Computed values

Crystal & Space group & Case & Theory & Remark & Highest zone-center phonon frequency [cm⁻¹] \\
\hline
NiSr3N3 & Cmcm & - & MACE-MPA-0 (machine-learned potential) & without LO-TO splitting & 488 \\
Nb4Co3 & P6/mmm & - & DFT (PBEsol) & without LO-TO splitting & 369 \\
Cu2GeO3 & Imm2 & - & MACE-MPA-0 (machine-learned potential) & without LO-TO splitting & 680 \\
Al3Zn2 & P-3m1 & - & PET-OMAD-S (machine-learned potential) & without LO-TO splitting & 250 \\
Ag3SeH & Pm-3m & - & DFT-LDA & without LO-TO splitting & 436 \\
PbRb2Cl4 & C2/m & - & PET-OMat-S (machine-learned potential) & doubtful: it relaxed to a cell whose proportions differ from the given one's by over 8%; without LO-TO splitting & 202 \\
GaHf3C2 & P63/mmc & - & PET-MAD-S 1.6 (machine-learned potential) & without LO-TO splitting & 606 \\
ScBiTe3 & R3m & - & PET-OMAD-S (machine-learned potential) & without LO-TO splitting & 215 \\
Ga2Al4AsBi5 & P3m1 & - & DFT (PBEsol) & without LO-TO splitting & 329 \\
Sn5PbS6 & C2/m & - & PET-OMAD-S (machine-learned potential) & without LO-TO splitting & 220 \\
La2CCl2 & P-3m1 & - & LDA+U & without LO-TO splitting & 441 \\
PtNiIr2Ca4N4 & Fmmm & - & PET-OMat-S (machine-learned potential) & without LO-TO splitting & 929 \\
TaS2 & - & nanosheet & DFT-LDA & without LO-TO splitting & 379 \\
Au5NiSb & P4/mmm & - & DFT (PBEsol) & without LO-TO splitting & 163 \\
Al3Rh4Mg & Cmmm & - & PET-OMAD-S (machine-learned potential) & without LO-TO splitting & 388 \\
AlCu4Pt2 & C2/m & - & EAM (force field) & doubtful: it relaxed to a cell whose proportions differ from the given one's by over 8%; without LO-TO splitting & 298 \\